First-principles data

compound	symmetry	functional	electronic DOS in a window of about ±0.4 eV centered on the Fermi energy [states/eV per atom]	spin polarisation in the vicinity of the Fermi level [%]	maximum local spin moment [Bohr magnetons]
FeMn	Pm3̄m	DFT (PBEsol)	1.289	51.58	1.713